First-principles data

r2SCAN+D3(BJ)-ATM+SOC gives zinc on the gold site (site 1 of 3) in Al3Au4La2Si (space group P-4m2) (substitution level 1/16) a density of states within about 0.4 eV of the Fermi level of 0.443 states/eV per atom.
HSE06 gives Ti5TaC4Si2 (space group P-3m1) a density of states within about 0.4 eV of the Fermi level of 0.256 states/eV per atom.
r2SCAN gives a neutral oxygen interstitial in ZnCoSr2O2Se2 (space group Cm) (supercell of 32 atoms) a net spin moment of the cell of 0.000 μB and a largest spin moment on one atom of 2.305 μB.
HSE06 gives antimony on the tellurium site (next to 4 Cd) in Cd5MgS4Te2 (space group P3m1) (substitution level 1/8) (remark: doubtful: it includes the strain energy of another functional's geometry) a substitution energy of 1.67 eV.
PBEsol predicts that a neutral chlorine interstitial in FrIBrCl (space group R3m) (32-atom supercell, referenced to the pure elements) has a formation energy of 0.84 eV.
r2SCAN+rVV10 predicts that the (0001) surface plane of Fe2Ru2V3 (space group R-3m) (17.7 Å thick) (remark: doubtful) has a work function of 4.26 eV.
HSE06 gives Pt4IrMg5 (space group P4/mmm) (remark: doubtful) a density of states within about 0.4 eV of the Fermi level of 0.268 states/eV per atom.
SevenNet-l3i5+D3(BJ) (machine-learned potential) predicts that tellurium on the selenium site in bismuth oxyselenide (Bi2O2Se) (space group I4/mmm) (substitution level 1/5) has a substitution energy of 0.41 eV.